DFT results

r2SCAN with spin–orbit coupling run on rhombohedral Sr3MgPdO6 in R-3c, no. 167, hole transport finished: Seebeck coefficient at 900 K and a carrier concentration of 1e+18 cm⁻³ = 822 uV/K, Seebeck coefficient at 900 K and a carrier concentration of 1e+19 cm⁻³ = 623 uV/K, Seebeck coefficient at 900 K and a carrier concentration of 1e+20 cm⁻³ = 425 uV/K, Seebeck coefficient at 900 K and a carrier concentration of 1e+21 cm⁻³ = 228 uV/K
r2SCAN with spin–orbit coupling run on orthorhombic lanthanum sesquisulfide in Pnma, no. 62, hole transport (remark: The undoped crystal's own electrons and holes change the coefficient by 10 μV/K or more up to 10¹⁸ per cm³ at 900 K, and the second set's often at heavier doping and lower temperature too. Those values hang on the gap, and on giving electrons and holes the same relaxation time. r2SCAN usually makes a gap too narrow. HSE06 gives these bands a gap of 1.68 eV) finished: Seebeck coefficient at 900 K and a carrier concentration of 1e+18 cm⁻³ = 748 uV/K, Seebeck coefficient at 900 K and a carrier concentration of 1e+19 cm⁻³ = 564 uV/K, Seebeck coefficient at 900 K and a carrier concentration of 1e+20 cm⁻³ = 367 uV/K, Seebeck coefficient at 900 K and a carrier concentration of 1e+21 cm⁻³ = 174 uV/K